Computed values

an intermediate in the gas-phase exchange of ligands between HfF4 and BCl3 to give HfClF3 and BCl2F (singlet, with both the old and the new bonds) was studied in PBE0-D3(BJ)//ωB97X-D3(BJ) (remark: not checked against measurements), where its ΔH_298 with respect to the isolated reactants equals -45.9 kJ/mol.
Within DFT (r2SCAN), an O atom (bonded to 3 Ga; 3.04 Å from the defect) at an O vacancy (charge +2; the missing O was bonded to 4 Ga; nearest metals Ga at 2.1 Å, Ga at 2.3 Å, Ga at 2.4 Å, Ga at 2.7 Å and Ga at 3.1 Å) in a-In-Ga-O (cation ratio In:Ga = 1:5) (remark: such values missed their lab check; a learned potential made the glass; includes a lasting rearrangement of the glass) is found to have a ¹⁷O quadrupolar coupling constant C_Q of 5.43 MHz and a quadrupole asymmetry parameter η of 0.54.
Within harmonic transition-state theory on r2SCAN+rVV10//rev-vdW-DF2, SiH(CH3)3* decomposition to Si(CH3)3* and H* on the (110) face of molybdenum carrying 2.3 acetylacetonate groups per square nanometer (1.75 nm² cell, acac: acetylacetonate) (remark: the same calculation in rev-vdW-DF2 missed its lab check on clean surfaces' barriers; the layer has a lower arrangement that the search missed; may be too fast, as any rise to the separated fragments isn't counted) is found to have a log10 of the forward rate coefficient in s⁻¹ at 200 °C of 6.3, a log10 of the forward rate coefficient in s⁻¹ at 300 °C of 7.0, a log10 of the forward rate coefficient in s⁻¹ at 400 °C of 7.6 and a log10 γ (reaction probability per gas-phase collision with the surface, no blocking by the layer, 300 °C) of -5.0.
Within rev-vdW-DF2//r2SCAN+rVV10, the etch step (*NH)SiF(CH3)2 + HF(g) → *NH2 + SiF2(CH3)2(g) (HF breaking the last Si-N back bond) on single-silanol-terminated (101) surface of α-cristobalite SiO2 with a hydroxyl density of 4.9 nm⁻² (1.63 nm² cell) (remark: r2SCAN+rVV10 missed its lab check on barriers) is found to have an activation energy Ea with respect to the adsorbed reactant state of 0.52 eV, a barrier height relative to the separated reactants of 0.15 eV and a reverse activation barrier with respect to the adsorbed final state of 1.15 eV.
Rh impurity in TaN (space group P-62m) (rich limits set by the pure elements or spontaneous vacancies, ignoring other compounds) was studied in DFT (r2SCAN) (remark: this method missed its lab check; may not be converged with the cell's size; this route is in doubt), where its equilibrium activation energy Q for diffusion via Ta vacancies in the Ta-rich limit, measured from its lowest-energy site equals 6.28 eV and its equilibrium activation energy Q for diffusion via Ta vacancies in the N-rich limit, measured from its lowest-energy site equals 3.58 eV.
Within rev-vdW-DF2//r2SCAN+rVV10, the reaction O-Zr(NMe2)3* + H2O → O-Zr(NMe2)2(OH)* + HNMe2 (co-reactant's ligand exchange; following O-H* + Zr(NMe2)4 → O-Zr(NMe2)3* + HNMe2; the grafted Zr is bonded to one O and two OH of the surface) on hydroxylated α-Al2O3 (0001) with a bridging OH density of 15.3 nm⁻² (1.37 nm² cell) (remark: not checked against measurements) is found to have a binding energy of the reactant to the surface (negative if bound) of -0.67 eV, an E_rxn (non-interacting reactants to non-interacting products) of -0.47 eV, a reaction energy from separated reactants to separated products at the most favorable site found of -0.79 eV, a reaction energy ΔE from non-interacting reactants to adsorbed products, desorption not included of -0.73 eV and a volatile by-product desorption energy of 0.27 eV.
Within LAK on r2SCAN geometries, a Ga atom (bonded to 4 O; 2.92 Å from the defect) at an O vacancy (charge +2; the missing O was bonded to 1 In, 1 Ga and 1 Zn; nearest metals Ga at 2.4 Å, Zn at 2.6 Å, In at 2.6 Å, Ga at 2.8 Å and Ga at 2.9 Å) in amorphous In-Ga-Zn oxide (In:Ga:Zn = 1:4:1) (remark: such values missed their lab check; a learned potential made the glass) is found to have a ⁷¹Ga quadrupolar coupling constant C_Q of -25.0 MHz.
the gas-phase protolysis NbH3Cp2 + CH3OH → NbH2(CH3O)Cp2 + H2 was studied in PW6B95-D3(BJ)//ωB97X-D3(BJ) (remark: the same calculation in ωB97M-V missed its lab check on transition metals' reaction enthalpies), where its enthalpy change from reactants to products at 298 K equals -5.6 kJ/mol.
Within r2SCAN+rVV10, polar orthorhombic (Pca21) ZrO2 with Ce on 6.25% of the cation sites ((001) film at +2% biaxial strain, one quasi-random Zr30Ce2O64 cell, uniform polarization reversal with the polar and spacer layers swapping roles) (remark: not checked against measurements) is found to have an energy of the polarization-reversed state with respect to the starting state, for a fixed dopant arrangement of 0.0 meV per formula unit and a half of the polarisation reversal 2P_s along the c-axis of 42.9 μC/cm².
Sn at the Σ3 (112)[1-10] symmetric tilt grain boundary in fcc Ir (1.38 solute atoms per nm²) was studied in DFT-PBEsol (remark: the same calculation in r2SCAN missed its lab check), where its segregation energy at the most stable site, relative to the most stable site in bulk Ir (negative = bound) equals -0.63 eV.
Scandium diffusion via vacancies in Al3Nb (space group I4/mmm) (on Al's site, paired with a vacancy of Al) was studied in RPBE on r2SCAN geometries (remark: not checked against measurements), where its binding energy of the solute–vacancy pair (positive values mean binding) equals 0.02 eV.
Lithium on the beryllium site in wurtzite BeO (net spin 1 μB at charge 0 and 0 μB at charge -1) was studied in DFT (r2SCAN), where its mass-weighted atomic displacement between the relaxed 0 and -1 charge states equals 0.65 amu^½ Å and its largest atomic displacement between the 0 and -1 charge states equals 0.15 Å.
Tin impurity on silicon site at an intrinsic (vacancy-type) Frank partial dislocation in Si (space group Fd-3m) (Burgers vector 1/3⟨111⟩, line along ⟨110⟩, fault plane (111), core structure: 5/7 ring, with every atom fourfold, one defect per 15.4 Å of line) was studied in dielectric-dependent r2SCAN hybrid on r2SCAN geometries (remark: the same calculation in r2SCAN missed its lab check), where its binding energy to the dislocation in charge state 0 (positive = attractive) equals 0.70 eV.
Within DFT (r2SCAN), an In atom (with a share of the trapped electrons; neighbours O at 2.15, 2.17, 2.25 and 2.30 Å; nearest metal Ga at 2.76 Å; 2.13 Å from the defect) at an O vacancy with one H 3.9 Å away (charge -1; as H on metal; the missing O was bonded to 2 Ga and 1 Zn; the metals nearest to the vacant site are Ga at 1.3 Å, Ga at 2.1 Å, In at 2.1 Å, Ga at 3.3 Å and Ga at 3.4 Å) in amorphous In-Ga-Zn oxide (In:Ga:Zn = 1:2:1) (remark: a learned potential made the glass; metals trap two of the electrons, and in HSE06 such forms are almost never as stable as charge +1) is found to have a ns(defect) − ns(no defect) within the same atom's sphere of 0.14.
Within r2SCAN with a full core hole, the O atom (of those within 4 Å) whose 1s level changes most at an O vacancy (charge 0) in amorphous InGaZnO4 cooled from the melt at 3 K/ps (remark: such values missed their lab check; a learned potential made the glass; some sites may ionize in a larger cell; some sites include a lasting rearrangement of the glass) is found to have a site-averaged O K-edge XANES onset energy (6 sites with 1 In, 1 Ga, and 1 Zn nearest neighbors, 0.25 Mb cross-section criterion, 1 eV broadening, energy scale aligned with the measured ZnO peak) of 531.64 eV, a mean O K-edge centroid energy for 31 sites (528–548 eV window, 1 eV broadening, calibrated against the experimental ZnO peak) of 538.54 eV, a spectral centre of mass of the O K-edge absorption (528 to 548 eV, 1 eV smearing, calibrated using the measured peak of ZnO, minimum among 31 sites) of 537.95 eV, a highest O K-edge XAS centroid among 31 sites (528–548 eV window, 1 eV broadening, aligned to the experimental peak of ZnO) of 539.08 eV and a 1σ width of the distribution of O K-edge spectral centroids over 31 absorbing sites of 0.28 eV.
The band of the Al-C stretch of CH3 bonded to Al (one mode per cell) at the reacting site after the step AlMe2(OiPr) → AlMe(OiPr)* + Me* on bare Ru(0001) (1.0 nm² cell) was studied in DFT-PBEsol (remark: the product may have lower forms), where its mean bond distance of the stretching bonds equals 1.962 Å.